First-principles data

Task: estimate the DFT-PBEsol result for a Br atom occupying a Cl lattice site (BrCl) in ClH2LuO2 (Pnma) (1 out of 8).
Answer: substitution energy 0.5 eV

Task: estimate the SOGGA11 result for Bi substituting for In in chalcopyrite CuInS2 (I-42d) (1 in 8) (remark: doubtful: it includes the strain energy of another functional's geometry).
Answer: substitution energy 1.4 eV

Q: What does PET-MAD-S 1.6 (machine-learned potential) give for a Pb atom occupying an In lattice site (PbIn) in InNi4Pd (F-43m) (1 out of 4)?
A: The substitution energy is 1.2 eV.

Task: estimate the DFT-PBEsol result for a Sn atom occupying a Pd lattice site (SnPd) in 1T-PdSe2 (1 out of 9) (remark: doubtful: it includes the strain energy of another functional's geometry).
Answer: substitution energy 0.3 eV

Q: What does SevenNet-0 (machine-learned potential) give for a S atom occupying an O lattice site (SO) (site 3 of 3) in INaO6Pb2 (P2_1/c) (1 out of 24)?
A: The substitution energy is 2.2 eV.

Task: estimate the SevenNet-0 (machine-learned potential) result for a F atom occupying an O lattice site (FO) in OY4 (Pm-3m) (1 out of 8).
Answer: substitution energy 0.8 eV

Q: What does PET-MAD-S 1.6 (machine-learned potential) give for a N atom occupying a Se lattice site (NSe) in stannite CdCu2GeSe4 (1 out of 16)?
A: The substitution energy is 1.9 eV.

Q: What does DFT-PBEsol give for Au substituting for Ag in Ag3Sn (Pm-3m) (1 in 24)?
A: The substitution energy is -0.2 eV.

Q: What does MACE-MPA-0 (machine-learned potential) give for a Zn atom occupying a Cu lattice site (ZnCu) in Cu2O3 (Fdd2) (1 out of 12)?
A: The substitution energy is -0.9 eV.

Q: What does rev-vdW-DF2 give for Ta substituting for Hf (13-fold site) in Hf3Te2 (I4/mmm) (1 in 15) (remark: doubtful: it includes the strain energy of another functional's geometry)?
A: The substitution energy is 0.9 eV.

Q: What does PET-MAD-S 1.6 (machine-learned potential) give for Pb substituting for Ta in Ta2Nb2MoP5 (P-6m2) (1 in 6)?
A: The substitution energy is 4.9 eV.

Task: estimate the r2SCAN+rVV10 result for a Pt atom occupying a Ni lattice site (PtNi) in Heusler GeLiNi2 (1 out of 16).
Answer: substitution energy -0.4 eV

Task: estimate the DFT (LDA) result for a Sb atom occupying a Rh lattice site (SbRh) in Nb3Rh (Pm-3n) (1 out of 8).
Answer: substitution energy 0.2 eV

Task: estimate the optB88-vdW result for Al substituting for Ge (site 3 of 3) in Sn3Ge3Se2Te4 (P1) (1 in 6) (remark: doubtful: it includes the strain energy of another functional's geometry).
Answer: substitution energy -0.1 eV

Q: What does SG4 give for a Zn atom occupying an Al lattice site (ZnAl) in AlHf4Ni (I422) (1 out of 4)?
A: The substitution energy is 0.3 eV.

Q: What does DFT-HSE06 give for a Ga atom occupying a Sn lattice site (GaSn) (site 3 of 6) in AuCuSn2 (P1) (1 out of 12)?
A: The substitution energy is -0.1 eV.

Task: estimate the DFT (LDA) result for a Ga atom occupying a Sn lattice site (GaSn) in S3Sn2Tl2 (C2/c) (1 out of 8) (remark: doubtful: it includes the strain energy of another functional's geometry).
Answer: substitution energy 0.8 eV

Q: What does DFT-PBEsol give for a Nb atom occupying a Zr lattice site (NbZr) in O4WZr (I4_1/amd) (1 out of 4)?
A: The substitution energy is 3.1 eV.

Q: What does SevenNet-0 (machine-learned potential) give for a Pb atom occupying a Sb lattice site (PbSb) in CSbTi6 (R-3) (1 out of 4)?
A: The substitution energy is 1.2 eV.

Task: estimate the DFT-r2SCAN result for an Ag atom occupying a Rh lattice site (AgRh) in La2NiRh3 (R-3m) (1 out of 12).
Answer: substitution energy 1.1 eV

Task: estimate the mBEEF result for a Si atom occupying a B lattice site (SiB) in BO3Tl3 (P6_3/m) (1 out of 4) (remark: doubtful: it includes the strain energy of another functional's geometry).
Answer: substitution energy 1.2 eV

Q: What does DFT (LDA) give for an Au atom occupying an In lattice site (AuIn) in L12 InPt3 (Pm-3m) (1 out of 8) (remark: doubtful: it includes the strain energy of another functional's geometry)?
A: The substitution energy is 2.1 eV.

Q: What does DFT-r2SCAN give for a La atom occupying an Y lattice site (LaY) in rock-salt NY (1 out of 27)?
A: The substitution energy is 1.4 eV.

Q: What does DFT-r2SCAN give for an Ag atom occupying a Cu lattice site (AgCu) (site 1 of 2) in Cu3O5Sr2 (Cmmm) (1 out of 12)?
A: The substitution energy is 1.1 eV.

Q: What does DFT-PBEsol give for a Rb atom occupying a Ba lattice site (RbBa) in Ba2LaO6Ru (P-1) (1 out of 6) (remark: not the ground state)?
A: The substitution energy is 3.2 eV.

Q: What does BEEF-vdW give for an In atom occupying a Ta lattice site (In(Ta)) in C15 Laves phase TaV2 (1 out of 8)?
A: The substitution energy is 1.1 eV.

Q: What does PET-MAD-S 1.6 (machine-learned potential) give for a Ge atom occupying a Sb lattice site (GeSb) (site 1 of 2) in In6NPSb4 (Pmm2) (1 out of 8)?
A: The substitution energy is 0.7 eV.

Task: estimate the DFT-r2SCAN result for a Mo atom occupying a Ta lattice site (MoTa) in LiNa2S4Ta (P-42m) (1 out of 4).
Answer: substitution energy 2.4 eV

Q: What does DFT-HSE06 give for an As atom occupying a Se lattice site (AsSe) in Ge2SSe (P3m1) (1 out of 9) (remark: doubtful: it includes the strain energy of another functional's geometry)?
A: The substitution energy is 0.7 eV.

Q: What does BEEF-vdW give for a N atom occupying an O lattice site (NO) in C3Hf2OZr2 (R-3m) (1 out of 4) (remark: doubtful: it includes the strain energy of another functional's geometry)?
A: The substitution energy is 1.7 eV.

Q: What does MACE-MPA-0 (machine-learned potential) give for a P atom occupying a C lattice site (PC) in AlC2Zr3 MAX phase (1 out of 12)?
A: The substitution energy is 0.0 eV.

Task: estimate the MACE-MPA-0 (machine-learned potential) result for a Ga atom occupying an Al lattice site (GaAl) (next to 6 Al and 4 Ni) in Al7CaNi5 (C2) (1 out of 14).
Answer: substitution energy 0.1 eV